Calculated properties

According to TASK, N substituting for O near the a-SiO₂/a-InGaZnO₄ interface (within non-crystalline InGaZnO₄, 6.3 Å from interface no. 2) (remark: one site in one model; shallow levels aren't counted; includes a wider rearrangement of the stack; a more oxidized form may be more stable; its depth differs with its charge) has a stable charge state q at EF = EV (amorphous InGaZnO₄) of 5 e and a stable charge q with the Fermi energy at the amorphous InGaZnO₄ conduction-band edge of -1 e.
According to binary-encounter-Bethe (BEB) theory on Hartree-Fock orbitals with an ωB97M-V threshold, gaseous WF5(NiPr2) (name: (diisopropylamido)pentafluorotungsten) (remark: not checked against measurements) has a total ionisation cross section σ_ion for 10 eV electrons of 0.0245 Å², a total ionisation cross section σ_ion for 12 eV electrons of 0.241 Å², a total ionisation cross section σ_ion for 15 eV electrons of 0.847 Å², a total ionisation cross section σ_ion for 20 eV electrons of 4.34 Å², a total ionisation cross section σ_ion for 30 eV electrons of 12.1 Å² and a total ionisation cross section σ_ion for 50 eV electrons of 20.0 Å².
According to harmonic transition-state theory on r2SCAN+rVV10//rev-vdW-DF2, the reaction Co(tmeda)(CH3)Cl* → Co(tmeda)Cl* + CH3* on Co(0001) (tmeda: tetramethylethylenediamine) (remark: the same calculation in rev-vdW-DF2 missed its lab check on barriers; a pose with a barely broken bond is lower; only an estimate, as no saddle converged) has a 300 °C reverse rate constant per site at unit coverages, log10(k/s⁻¹) of 2.7.
According to RPBE, Ta substituting for W at the (114)[1-10] symmetric tilt grain boundary in C11b WSi2 (one solute atom per 0.82 nm²) (remark: not checked against measurements) has an energy of the solute at its most stable segregation site minus that on a substitutional site in bulk WSi₂ of -0.31 eV.
According to PBEsol on HSE06 geometries, the Al(Hf)-Ti(Hf) complex in ZrHfO₄ (Pc, monoclinic) (polar orthorhombic phase, Hf and Zr in alternate (001) planes, charge -2, spin 1/2, about C1 symmetry, nucleus: Ti with 6 O at 1.98 to 2.19 Å, part of the defect and with the most spin) has a spin-up minus spin-down electron count in the atom's Voronoi cell of 0.797 electrons.
According to HSE06 ΔSCF on r2SCAN geometries, an In atom (neighbours O at 2.11, 2.16, 2.17, 2.19, 2.22 and 2.25 Å; nearest metal In at 3.17 Å) in non-crystalline In-Zn oxide of metal composition In:Zn = 2:1 (quenched, defect-free, sample ID 7) (remark: not checked against measurements; a learned potential made the glass) has a ΔBE(In 3d) relative to the In mean in the defect-free film of -0.32 eV.
At the HSE06+D3(BJ)//r2SCAN+rVV10 level, Pd_6 on hydroxylated m-HfO₂(1̄11) (2.3 terminal and 2.3 bridging OH groups per nm²) (no reaction with the surface) (remark: the same calculation in r2SCAN+rVV10 missed its lab check) shows an energy of the heaped or upright form relative to the flat-lying form of -1.64 eV.
According to LAK ΔSCF on r2SCAN geometries, an O atom (neighbours In at 2.10 Å (which has 4 O), In at 2.17 Å (4 O), In at 2.18 Å (6 O), In at 2.25 Å (7 O); 2.7 Å from the defect) at an O vacancy (charge 0; the missing O was bonded to 4 In; nearest metals In at 1.7 Å, In at 2.2 Å, In at 2.4 Å, In at 2.8 Å and In at 3.3 Å) in amorphous In-Ga oxide (In:Ga = 3:1) (remark: not checked against measurements; a learned potential made the glass; it may ionize in a larger cell) has a ΔBE(O 1s) relative to the O mean in the defect-free film of 0.15 eV.
According to optB86b-vdW, an anti-aligned MgCl₂ bilayer in the AbC AcB registry (stacking written from the bottom layer up, anion sites capitalized) (remark: not checked against measurements) has an energy of the valence band top measured from the vacuum level above of -8.294 eV and an E_CBM w.r.t. the vacuum above the top surface of -2.448 eV.
At the ωB97M-V//r2SCAN+rVV10 level, SiH3(NiPr2) adsorbed on Ge(100)-(2×1), with one OH and one H on each dimer, and every OH on the same side of the row (coverage 0.78 per nm², reacted: split into SiC6H17NO (with OH from the surface, unbound) and H (on Ge), 1 Si-H bond opened) (remark: not checked against measurements; other products may be lower) shows an E_ads for reactive adsorption from the gas phase (negative if exothermic) of -1.69 eV.
At the r2SCAN meta-GGA level, a •N≡Si2Ga dangling bond with an added H, near the interface of Si₃N₄ on polar-face Al₀.₂₅Ga₀.₇₅N (a-Si₃N₄, 1.1 Å from interface 1 on metal-polar Al₀.₂₅Ga₀.₇₅N(0001)) (remark: one site in one model; shallow levels aren't counted; a lower structure may be missing; the carrier is trapped on other atoms nearby) shows an equilibrium charge state with EF = E_VBM of Al₀.₂₅Ga₀.₇₅N of 1 e and a most stable defect charge when the Fermi energy is at the bottom of the Al₀.₂₅Ga₀.₇₅N conduction band of 0.00 e.
According to HISS, a substitutional fluorine impurity (F_O) in amorphous In-Ga-Zn-O of composition In:Ga:Zn = 1:3:2 (remark: a learned potential made the glass; not checked against measurements) has a standard deviation over sites of the Fermi level, counted upwards from the conduction band minimum, at which the ion takes two electrons and parts into a neutral O vacancy and a distant ion (charge +1) of 0.21 eV.